Within RPBE on rescaled rev-vdW-DF2 geometries, Si-terminated MnP-type RhSi(011) with one Si atom replaced by Hf at a depth of 2.6 Å (unit cell with b < a < c) (remark: the same calculation in rev-vdW-DF2 missed its lab check on pure metals; reference state: a whole plane shifted sideways, so it may depend on the slab's size) is found to have a segregation energy (from the like site 4.2 Å deep, negative if this site is favored) of -0.93 eV.

SiH(NMe2)3 adsorbed on TiN(111), with a full layer of O in the places of the next N (not dissociated, surface concentration 1.08E14 cm-2) was studied in r2SCAN+rVV10 (remark: an idealized termination; at best metastable, as a reacted form is lower in r2SCAN+rVV10; a bond of the surface opens), where its deformation energy of the surface equals 1.70 eV, its deformation energy of the adsorbate equals 0.81 eV, its interaction energy of the deformed adsorbate and surface equals -3.96 eV and its nonlocal dispersion term of the adsorption energy equals -0.68 eV.

Within rev-vdW-DF2 on r2SCAN+rVV10 geometries, one Ne atom in amorphous HfSiO4 (remark: not checked against measurements; a learned potential made the glass; in some cells the top is approximate, as no saddle converged) is found to have a barrier to permeation (highest point of the easiest path through the glass, relative to the free gas, median over 5 cells) of 0.94 eV and a barrier to diffusion (highest point of the easiest path through the glass, relative to the lowest site, median over 5 cells) of 0.98 eV.

Within ωB97M-V/SMD//B3LYP-D4, the H₃PO₄-promoted aqueous-phase hydrolysis of the B-O linkage in the B(OH)₂-OB(OH)₂ cluster representing B₂O₃ (3 added explicit waters, c(etchant) = 1 mol/L, along the associative path) (remark: this method missed its lab check) is found to have a Gibbs energy barrier at 25 °C (largest rise from the reactants or any minimum reached first) of 44.1 kJ/mol, a log10 of the Eyring rate per bond in s⁻¹ (25 °C, 1 mol/L of etchant) of 5.1 and a log10 of the second-order Eyring rate constant per bond in L mol⁻¹ s⁻¹ (25 °C, dilute limit) of 5.1.